Calculations on a surface Hf atom (bonded to 5 O, and to O of the adsorbate; 1.8 Å below the adsorbate-free surface's top heavy atom) beside reacted acetylacetone (enol) (split into C5H7O2 (on Hf) and H (on O)) on clean amorphous HfO₂ surface (coverage 0.84 per nm²) with PBEsol ΔSCF on r2SCAN+rVV10 geometries (remark: its lab check passed, but had no case like this; one small patch, and a learned potential made the glass; its calibration, in a metal, may not carry over; other products may be lower; less sure for a transition metal in a compound) yield a core-level Hf 4f7/2 binding energy (from the vacuum level of the adsorbate-free surface, calibrated to one measured line) of 21.74 eV.